## La substituting for Zr at the 180° domain wall on (100) in ferroelectric orthorhombic (Pca2_1) ZrO₂, with the tetragonal pattern reversed and the polar layers in register, charge -1, defect at (0, 0, 0) of the non-polar parent's cell, one defect per 51 Å² of wall
r2SCAN+rVV10 results
remark: not checked against measurements; uncorrected for its images' field, which can attract the wall
domain-wall binding energy of the defect (positive = bound): 0.368 eV
absolute energy difference between the two domains: 0.001 eV

## N-site vacancy defect within a 180° ferroelectric domain wall lying in the (10-10) plane of wurtzite AlN, zigzag IDB* under +4% biaxial strain normal to the polar axis, one defect in charge state +1 per 94 Å² of boundary
r2SCAN on r2SCAN+rVV10 geometries results
remark: not checked against measurements; uncorrected for its images' field, which can attract the wall
domain-wall binding energy of the defect (positive = bound): 0.156 eV
absolute energy difference between the two domains: 0.000 eV

## Nb in place of Li at the 180° domain wall on (11-20) in R3c LiTaO3, the Y wall, charge +4, defect at (0.25, 0.25, 0.25) of the non-polar parent's rhombohedral cell, one defect per 81 Å² of wall
r2SCAN on r2SCAN+rVV10 geometries results
remark: not checked against measurements; the periodic cell distorts the wall's potential step; uncorrected for its images' field, which can attract the wall
domain-wall binding energy of the defect (positive = bound): 0.046 eV
absolute energy difference between the two domains: 0.000 eV

## Y substituting for Hf paired with an O vacancy at the 180° domain wall on (100) in polar orthorhombic (Pca2₁) HfO₂, DW with no tetragonal-mode reversal or polar-layer shift, charge state +1, complex at (0.5, 0, 0.5) and (0.25, -0.25, 0.25) of the nonpolar parent, 3-coordinate O site, 51 Å² of DW per complex
LDA on r2SCAN+rVV10 geometries results
remark: not checked against measurements; the wall slides freely from some places; the fixed cell favours places midway through a step; uncorrected for its images' field, which can attract the wall
domain-wall binding energy of the defect (positive = bound): 0.563 eV

## Gd in place of Hf at the 180° domain wall on (100) in polar orthorhombic (Pca21) HfO2, with the tetragonal pattern kept and the polar layers in register, charge -1, defect at (0, 0, 0) of the non-polar parent's cell, one defect per 51 Å² of wall
LDA on r2SCAN+rVV10 geometries results
remark: not checked against measurements; the fixed cell favours places midway through a step; uncorrected for its images' field, which can attract the wall
domain-wall binding energy of the defect (positive = bound): 0.086 eV

## protonic defect bonded to O at the (010) 180° domain wall of ferroelectric orthorhombic Hf₀.₅Zr₀.₅O₂ (space group Pca2₁), unchanged tetragonal pattern, no offset of the polar layers, alternating (001) cation layers, defect of charge +1 at (0.25, 0.75, 0.25) in the nonpolar parent's unit cell, 3-coordinated O site, one defect per 53 Å² of domain wall
HSE06 on r2SCAN+rVV10 geometries results
remark: not checked against measurements; the proton changes its anion as the wall passes; a lower form on the path isn't counted; uncorrected for its images' field, which can attract the wall
domain-wall binding energy of the defect (positive = bound): -0.001 eV

## yttrium substituting for aluminum at the 180-degree domain wall on (10-10) in wurtzite AlN, zigzag IDB* under -2% biaxial strain normal to the polar axis, one defect in charge state 0 per 92 Å² of boundary
HSE06 on r2SCAN+rVV10 geometries results
remark: not checked against measurements
domain-wall binding energy of the defect (positive = bound): 0.043 eV
absolute energy difference between the two domains: 0.000 eV

## La substituting for Hf paired with an O vacancy at the 180° domain wall on (100) in polar orthorhombic (Pca2₁) Hf₀.₅Zr₀.₅O₂, tetragonal displacement pattern reversed, zero shift between polar layers, layered cation ordering alternating along the c axis, defect pair with q = +1 at (0, 0, 0) and (0.25, -0.25, -0.25) in nonpolar parent coordinates, O site of coordination number 3, areal pair density 1/(51 Å²) on the wall
r2SCAN+rVV10 results
remark: not checked against measurements; the defect partly reverses its neighbours; the defect changes its form as the wall passes; a layer can be half reversed, so the wall's places are only nominal; the wall doesn't stay at some places; the wall slides freely from some places; uncorrected for its images' field, which can attract the wall
domain-wall binding energy of the defect (positive = bound): 0.806 eV